At the rev-vdW-DF2 level, C₂H₂* dissociation to 2 CH* on Rh(111) pre-covered with 15.9 Si atoms/nm² (surface cell area 1.01 nm²) (remark: this method missed its lab check on clean surfaces' barriers) shows an intrinsic activation energy of the surface step, from the adsorbed reactant of 1.00 eV, a reverse reaction barrier with respect to separately adsorbed products of 1.42 eV and an apparent activation barrier, referenced to the gas-phase reactant of -1.05 eV.
At the r²SCAN+rVV10//rev-vdW-DF2 level, Mo(PF)F₂* dissociation to Mo(PF)F* + F* at the (110) surface of molybdenum (remark: the same calculation in rev-vdW-DF2 missed its lab check) shows an intrinsic activation energy of the surface step, from the adsorbed reactant of 0.14 eV.
At the rev-vdW-DF2 level, the decomposition of adsorbed Al(iPr-amd)(CH₃)₂ to adsorbed Al(CH₃)₂ and adsorbed N,N'-diisopropylacetamidinate on the CoAl(110) surface terminated by both aluminum and cobalt (iPr-amd: N,N'-diisopropylacetamidinate) (remark: this method missed its lab check) shows an intrinsic activation energy of the surface step, from the adsorbed reactant of 0.10 eV and an apparent activation barrier, referenced to the gas-phase reactant of -1.26 eV.
At the optB88-vdW//rev-vdW-DF2 level, the reaction AlH(N(CH3)2)2* → AlH(N(CH3)2)* + N(CH3)2* on Al-terminated γ-TiAl(110) (remark: the same calculation in rev-vdW-DF2 missed its lab check) shows an intrinsic activation energy of the surface step, from the adsorbed reactant of 1.02 eV and an apparent activation barrier, referenced to the gas-phase reactant of -1.84 eV.
At the r²SCAN+rVV10//rev-vdW-DF2 level, dissociation of adsorbed AlH(CH₃)₂F into Al(CH₃)₂F* and H* on Al-terminated Al₃Ti(110) (remark: the same calculation in rev-vdW-DF2 missed its lab check; the top lies below the separated reactants or products) shows an intrinsic activation energy of the surface step, from the adsorbed reactant of -0.04 eV.
According to optB88-vdW//rev-vdW-DF2, the surface reaction ZnCl(ads) → Zn(ads) + Cl(ads) on Ir(111) (remark: the same calculation in rev-vdW-DF2 missed its lab check) has an intrinsic activation energy of the surface step, from the adsorbed reactant of 0.50 eV.
According to RPBE//rev-vdW-DF2, the elementary step Rh(CH₂CHCH₂)* → Rh* + CH₂CHCH₂* on the Al/Rh-terminated RhAl(110) slab (remark: DFT didn't follow the whole path) has an intrinsic activation energy of the surface step, from the adsorbed reactant of 1.31 eV.
At the r²SCAN+rVV10//rev-vdW-DF2 level, SiCl₄(ads) → SiCl₃(ads) + Cl(ads) on NiSi(111) with mixed Ni/Si termination (remark: the same calculation in rev-vdW-DF2 missed its lab check) shows an intrinsic activation energy of the surface step, from the adsorbed reactant of 0.60 eV and an apparent activation barrier, referenced to the gas-phase reactant of 0.17 eV.